Calculated properties

Si DB with Si_2O backbonding near the HfSiO₄/Si(001) interface, 0.7 Å into the Si from interface 1, the upper (001) face of Si against HfSiO4, total charge 0, reaction: Si• + HCl → Si-Cl + H
functional: r²SCAN+rVV10
remark: one path at one site in one model; not checked against measurements
reaction energy from isolated reactants to isolated products: 0.36 eV

silicon dangling bond with three oxygen back bonds near the interface between SiO₂ and Si(001) (model 3), 3.6 Å into the amorphous SiO2 from interface 2, total charge 0, reaction: Si• + HF → Si-F + H
functional: HISS
remark: one path at one site in one model; not checked against measurements
reaction energy from isolated reactants to isolated products: -1.14 eV

Si_3≡Si• near SiO₂ on Si₀.₇₅Ge₀.₂₅(001) strained to the Si lattice, 0.8 Å into the Si0.75Ge0.25 from interface 2, total charge 0, reaction: Si• + HF → Si-F + H
functional: HISS
remark: one path at one site in one model; not checked against measurements
reaction energy from isolated reactants to isolated products: 0.34 eV